[r²SCAN with HSE06 band edges] HfZrO4 [P-1], Pt on Zr's site, an ordered alloy, in the growth that favours it most, with chemical potentials relative to the elements of 0 eV for Pt and -9.04 eV for Zr (remark: not checked against measurements): ΔE_f(q = +1) with the Fermi energy at the VBM = 0.49 eV, ΔE_f(q = 0) with the Fermi energy at the VBM = 1.48 eV, ΔE_f(q = -1) with the Fermi energy at the VBM = 4.84 eV, ΔE_f(q = -2) with the Fermi energy at the VBM = 7.36 eV, ΔE_f(q = -3) with the Fermi energy at the VBM = 12.33 eV, formation energy ΔE_f with the Fermi level at the center of the bandgap = 1.48 eV
[RPBE on r²SCAN geometries] molybdenum mononitride [Pnma, No. 62], Mg impurity, rich limits from the elemental reference phases or the onset of spontaneous vacancy formation, neglecting secondary compound phases (remark: not checked against measurements; the perfect host can distort, which makes this less sure; this route is in doubt): equilibrium activation energy for diffusion by the interstitial mechanism, relative to its most stable site (Mo-rich limit) = 9.47 eV, equilibrium activation energy for diffusion by the interstitial mechanism, relative to its most stable site (N-rich limit) = 9.91 eV
[r²SCAN on HSE06 geometries] gallium(III) nitride, Ga vacancy paired with a Sc substitutional on Ga, charge -1, spin 1, about Cs symmetry, nucleus: Sc with 4 N at 1.97 to 2.16 Å, part of the defect, 4.56 Å from the atom with the most spin: net unpaired spin inside the atomic Voronoi polyhedron = 0.005 electrons
[harmonic transition-state theory on r²SCAN+rVV10//rev-vdW-DF2] SiH2Cl2(ads) → SiH2Cl(ads) + Cl(ads) on Si-terminated Mo3Si(110) at an Cl precoverage of 8.9 nm⁻², surface cell area 1.35 nm² (remark: the same calculation in rev-vdW-DF2 missed its lab check on clean surfaces' barriers; it may split as it lands; the layer rearranges into a higher form than its reference, and a lower one may exist; DFT didn't follow the whole path): log10 of the forward rate coefficient in s⁻¹ at 200 °C = -23.0, log10 of the forward rate coefficient in s⁻¹ at 300 °C = -17.1, log10 of the forward rate coefficient in s⁻¹ at 400 °C = -12.9
[RPBE//r²SCAN+rVV10] (010) YF3 surface, reaction Y(HCOO)2* + F* → Y vacancy + YF(HCOO)2(g) at a top Y atom (originally bonded to 8 F), 1.66 nm² surface cell (remark: not checked against measurements): desorption energy (E_des) of the etch product = 2.49 eV
[harmonic transition-state theory on rev-vdW-DF2] reaction Mo(PhEt)2* → Mo(PhEt)* + PhEt* on Mo(110) precovered with 9.1 NH per nm², 1.75 nm² cell, PhEt: ethylbenzene (remark: this method missed its lab check on clean surfaces' barriers; the program warned about an electronic state; the layer has a lower arrangement that the search missed; the path may rise further; only an estimate, as no saddle converged; may be too fast, as any rise to the separated fragments isn't counted): log10 of the forward rate coefficient in s⁻¹ at 200 °C = -2.3, log10 of the forward rate coefficient in s⁻¹ at 300 °C = 0.3, log10 of the forward rate coefficient in s⁻¹ at 400 °C = 2.2
[PBE0-D3(BJ)//ωB97X-D3(BJ)] gas-phase dissociation Co(CO)2(NO)(NMe3) → Co(CO)(NO)(NMe3) + CO (remark: not checked against measurements): dissociation energy at 0 K = 1.30 eV
[r2SCAN] amorphous ternary oxide containing indium and gallium in a mole ratio of 1 to 1, O atom (bonded to 3 Ga at 1.86 to 2.02 Å), no defects, quench #5 (remark: such values missed their lab check; a learned potential made the glass): ¹⁷O QCC (C_Q) = 4.57 MHz, asymmetry parameter η of the electric field gradient tensor = 0.60
[HSE06] bixbyite In2O3 [Ia-3], Mg on In's site next to Mg on In's site, charge -1, spin 1/2, on the In site with 6 O at a mean 2.18 Å and the In site with 6 O at a mean 2.19 Å, about C1 symmetry, nucleus: O with 2 Mg at 2.10 to 2.26 Å and 1 In at 2.27 Å, with the most spin (remark: this charge is never the stable one): ¹⁷O A_iso = -45.3 MHz, ¹⁷O anisotropic hfi parameter (A∥ − a)/2 = -120 MHz, eQV_zz/h at the ¹⁷O nucleus = -14.8 MHz, η_Q = 0.18, net unpaired spin inside the atomic Voronoi polyhedron = 0.819 electrons, site-projected net spin of s character (PAW sphere) = 0.012 electrons
[RPBE-D3//r²SCAN+rVV10] Hf(OiPr)4 adsorbed on Si0.5Ge0.5(100)-(2×1), with one H on each dimer atom, molecular adsorbate, areal density 0.41 nm⁻² (remark: not checked against measurements; one random arrangement of the alloy; counts from the monomer, though the vapour can be largely dimers; at best metastable, as a reacted form is lower in r2SCAN+rVV10): adsorption energy (negative if bound) = -0.79 eV
[HSE06 ΔSCF on r²SCAN+rVV10 geometries] amorphous SiO2 terminated with 2.1 OSiMe3 and 2.1 OH per nm², surface C atom (bonded to 3 H, and to C of the adsorbate; 1.0 Å below the adsorbate-free surface's top heavy atom) beside reacted tBuCOOH (turned into C6H13O2 (with CH3 from the slab, on Si)), adsorbate coverage of 0.69 per nm² (remark: its lab check passed, but had no case like this; one small patch, and a learned potential made the glass; the surface is metastable, as it has a lower form; other products may be lower): binding energy E_b of the carbon 1s level with respect to the vacuum level of the surface without adsorbates (calibrated to one measured line) = 289.29 eV
[HSEsol] copper(I) oxide [Pn-3m, No. 224], O vacancy paired with a Cl substitutional on O, most stable geometry for each charge state (remark: not checked against measurements): acceptor ionization energy (1−/0) = 1.39 eV, pressure coefficient of the (0/-1) transition level relative to the valence band maximum = -14 meV/GPa, pressure derivative of the (0/-1) level depth below the conduction-band minimum = 37 meV/GPa
[ωB97X-D3(BJ)] the gas-phase ligand exchange RhHF5 + SiH4 → RhH2F4 + SiH3F (remark: a species has a lower, rearranged form): length of the first reactant's rhodium–fluorine bond undergoing reaction = 1.90 Å, Rh–F Mayer bond order in the first reactant (reacting bond) = 0.77, Hirshfeld partial charge on the Rh atom of the first reactant = 0.92 e
[r²SCAN+rVV10] W monomer on Cu(100) with a quarter of the first-layer atoms replaced by Ni (remark: not checked against measurements; a lower route may have been missed; functionals disagree on its spin; the added element's arrangement is assumed): surface migration energy by the hopping mechanism, easiest direction = 1.253 eV
[r2SCAN] amorphous ternary oxide containing gallium and zinc in a mole ratio of 1 to 2, O atom (bonded to 1 Ga and 2 Zn; 3.38 Å from the defect) at an O vacancy (charge 0; the missing O was bonded to 1 Ga and 3 Zn; nearest metals Zn at 1.4 Å, Ga at 1.7 Å, Zn at 1.9 Å, Zn at 2.4 Å and Zn at 3.4 Å) (remark: such values missed their lab check; a learned potential made the glass): ¹⁷O QCC (C_Q) = 4.76 MHz, asymmetry parameter η of the electric field gradient tensor = 0.47
[B3LYP-D4/C-PCM] the intermediate in the aqueous cleavage of the Si-N bond of SiF3-N(SiH3)2 (a cluster model of silicon nitride) by acid hydrolysis with H3O⁺, no further explicit waters, etchant at 1 mol/L, associative path; at this point: adduct: Si–N_LG distance (LG: leaving group) = 1.890 Å, internuclear separation R(Si–O) of the new bond = 1.866 Å, bond angle between the newly attached and departing groups = 176 deg
[PBEsol ΔSCF on r²SCAN geometries] metal-insulator-metal stack (amorphous HfO2, TiN(001) electrodes, O excess of 5.2 atoms/nm²), Ti atom (bonded to 5 N at 2.00 to 2.13 Å and 1 F at 2.17 Å; bonded to the added F; 4.1 Å into the electrode from the electrode's other outer plane) at interstitial F (2.3 Å into the electrode from the electrode's outer plane) in a stack (remark: atoms' shifts narrowly missed their lab check; one small model of the interface; the stack has a lower, rebuilt form; includes a wider rearrangement of the stack; atoms move off their sites; a lower structure may be missing): Ti 2p3/2 BE (vs. E_F, calibrated to one measured line) = 455.41 eV, E_B(Ti 2p) − mean E_B(Ti 2p, defect-free electrode interior) = -0.10 eV, initial-state part of ΔE_B(Ti 2p) w.r.t. the mean E_B of interior electrode sites with the defect absent = -0.06 eV, Ti 2p BE shift due to core-hole screening, relative to the mean line inside the electrode with the defect absent = -0.04 eV
[r2SCAN] amorphous In-Ga oxide (In:Ga = 1:5), Ga atom (bonded to 5 O; 3.05 Å from the defect) at an O vacancy (charge +2; the missing O was bonded to 4 Ga; nearest metals Ga at 2.2 Å, Ga at 2.3 Å, Ga at 3.1 Å, Ga at 3.1 Å and Ga at 3.1 Å) (remark: not checked against measurements; a learned potential made the glass; includes a lasting rearrangement of the glass; without the cell's charged background, about 0.2 eV higher per unit of positive charge; with the core hole its sign may differ): ΔE_B(Ga 1s, initial state) with respect to the pristine-film Ga average = 0.06 eV, initial-state chemical shift of the Ga 1s XPS binding energy from the same atom's defect-free value = 0.37 eV
[harmonic transition-state theory on rev-vdW-DF2] reaction AlH3(N(CH3)3)* → AlH3* + N(CH3)3* on Rh(111) precovered with 11.9 Al per nm², surface cell area 1.01 nm² (remark: this method missed its lab check on clean surfaces' barriers; the barrier may be too high, as the path starts above the reactants' lowest state; the saddle has no imaginary mode on a rigid slab; the surface itself rearranges; the layer rearranges into a higher form than its reference, and a lower one may exist; the search may have missed a lower arrangement of the layer; the saddle is mainly another motion than the bond's breaking; may be too fast, as any rise to the separated fragments isn't counted; further bonds break past the saddle): log10 of the forward rate coefficient in s⁻¹ at 200 °C = 6.4, log10 of the forward rate coefficient in s⁻¹ at 300 °C = 7.4, log10 of the forward rate coefficient in s⁻¹ at 400 °C = 8.1, log10 of the reactive sticking coefficient at 300 °C = 0.0
[PBEsol] Ti_Ni substitutional defect at the coincidence-site interface of NiAl(110) and cubic (3C) SiC(111) with Si termination, Γ = 1/1.16 atoms/nm², 10:14 interface supercell, twisted by 10.9°, SiC lattice strained 1.4% and -0.6% (remark: the same calculation in r2SCAN missed its lab check; an idealized interface, with no sites tried inside the SiC): Rice-Wang strengthening energy per solute atom (positive = strengthening, negative = embrittling), solute remaining on the NiAl surface = 1.51 eV
[r2SCAN] amorphous ternary oxide containing indium and zinc in a mole ratio of 1 to 5, Zn atom (bonded to 4 O; 3.10 Å from the defect) at interstitial H (charge -1; as a hydroxyl; nearest metals Zn at 2.4 Å, Zn at 2.5 Å, Zn at 2.7 Å, Zn at 2.8 Å and Zn at 2.8 Å) (remark: such values missed their lab check; a learned potential made the glass; it may ionize in a larger cell; metals trap two of the electrons, and in HSE06 such forms are almost never as stable as charge +1): ⁶⁷Zn quadrupolar coupling constant C_Q = 19.9 MHz, asymmetry parameter η of the electric field gradient tensor = 0.88
[TASK] O vacancy with added NH near the interface of amorphous HfO2 on amorphous InGa3Zn2O8, depth in a-HfO2 = 0.2 Å, relative to interface 1 (remark: one site in one model; shallow levels aren't counted; the passivant doesn't stay bonded at the defect; includes a wider rearrangement of the stack; a more oxidized form may be more stable): thermodynamically stable charge state with E_F at the valence band maximum of amorphous InGa3Zn2O8 = 6 e
[optB88-vdW on rev-vdW-DF2 geometries] adsorbate-free AlN(10-10), ordered monolayer of the phosphonic acid C6H2F5O3P (R-PO(OH)2 → RPO3H* + H*, R = pentafluorophenyl, H* on a surface anion), grafting density 4.32 molecules/nm², 2 per simulation cell (remark: not checked against measurements; protons moved, so the layer isn't quite the equation's product; the molecules pull a cation off the surface, and may etch it): monolayer formation energy per molecule from the uncoated substrate and the vapor (negative values favorable) = -6.24 eV
[HSE06 on r²SCAN geometries] amorphous In-Ga-Zn oxide (In:Ga:Zn = 3:1:1), Ga atom (bonded to 5 O at 1.88 to 2.16 Å), defect-free, quenched sample 5 (remark: such values missed their lab check; a learned potential made the glass): C_Q(⁷¹Ga) = 11.4 MHz
[HSE06 on r²SCAN+rVV10 geometries] Pca2₁ Hf0.5Zr0.5O2 with 3.12% La on cation sites and 1.56% H on anion sites, zero external stress, single Zr16Hf15LaO63H SQS cell, concerted ferroelectric switching by O migration across the cation layers via Pbcm (remark: not checked against measurements): ferroelectric switching barrier = 175.9 meV per formula unit
[RPBE//rev-vdW-DF2] dissociation of adsorbed SiH3CH3 into adsorbed SiH2CH3 and adsorbed H on the Si-terminated (011) surface of PtSi (b < a < c setting) precovered with 6.3 Cl per nm², surface cell area 1.58 nm² (remark: not checked against measurements; the surface itself rearranges): energy of reaction with all species adsorbed separately = 0.74 eV
[HSE06 on r²SCAN+rVV10 geometries] vacancy-compensated Sr-doped ZrO2 (monoclinic, P21/c) with 6.25% Sr on cation sites and 3.12% vacancies on O sites, polar-phase (001) in-plane lattice, ε_∥ = 0%, this phase in its lowest-energy epitaxial orientation, single quasirandom Zr30Sr2O62 supercell (remark: not checked against measurements): HOMO offset relative to the polar Pca2_1 film, with levels aligned at the anions = -0.06 eV, E_CBM − E_CBM(polar Pca21 film), aligned at the anions = -0.23 eV
[HSE06 ΔSCF on r²SCAN+rVV10 geometries] fluorinated (-111) face of monoclinic-phase HfO2 carrying 18.3 fluorine atoms per square nanometer, C atom (bonded to O and Co; C-O 1.14 Å, C-Co 1.73 Å) of intact adsorbed CoCp(CO)2, adsorbate coverage of 0.76 per nm² (remark: its lab check passed, but had no case like this; the surface is metastable, as it has a lower form; a bond of the surface opens): binding energy E_b of the carbon 1s level with respect to the vacuum level of the surface without adsorbates (calibrated to one measured line) = 293.62 eV
[RPBE//r²SCAN+rVV10] beta-Si3N4 (0001) surface bearing 6.0 NH2 and 6.0 NH per nm², etch step ClF3(g) → ClF2 (near the surface, with no covalent bond to it) + F (held as an anion, near the surface but with no covalent bond to it), with none of the surface's bonds parted (the first reaction of ClF3 near the Si-N back bond (to *NH) of (*N)2(*NH)SiF), 1.50 nm² surface cell (remark: not checked against measurements; the gas has taken charge in one state, which semilocal DFT tends to put too low): product energy with respect to the separated reactants = -0.46 eV
[harmonic transition-state theory on optB88-vdW//rev-vdW-DF2] reaction Al(C2H5)(acac)* → Al(acac)* + C2H5* on Al/Cu-terminated η2-CuAl(001) (axes b < c < a), acac: acetylacetonate (remark: the same calculation in rev-vdW-DF2 missed its lab check on barriers; the barrier may be too low, as DFT didn't follow the whole path; a much lower path may exist): log10 of the forward rate coefficient in s⁻¹ at 200 °C = -4.5, log10 of the forward rate coefficient in s⁻¹ at 300 °C = -1.2, log10 of the forward rate coefficient in s⁻¹ at 400 °C = 1.1, log10(k_rev/s⁻¹) at 300 °C, per site at unit coverages = 2.6
[PBEsol at r²SCAN's lattice] 4H-SiC [P63mc], Mg on Si's site next to interstitial O, 4H polytype, charge -1, Cs symmetry: O-C bond distance at the defect site = 1.358 Å
[PBEsol] iron [Im-3m, No. 229], [110] tensile deformation with full transverse and shear relaxation: minimum eigenvalue of the acoustic tensor at 10% tensile strain = 22.6 GPa